Simulation summary

With PBE0-D3(BJ)//ωB97X-D3(BJ), we obtain for gaseous InMe(OH)2 (name: dihydroxo(methyl)indium) (remark: not checked against measurements) a vertical IE of 10.29 eV, an adiabatic ionization energy of 9.31 eV, an adiabatic electron affinity of 0.78 eV and an E(neutral) − E(anion) at the anion's equilibrium geometry of 1.69 eV.
With PBE0-D3(BJ)//ωB97X-D3(BJ), we obtain for gaseous CH3CF2 (name: 1,1-difluoroethyl radical) (remark: not checked against measurements) a vertical IE of 9.27 eV and an E(neutral) − E(anion) at the anion's equilibrium geometry of 1.50 eV.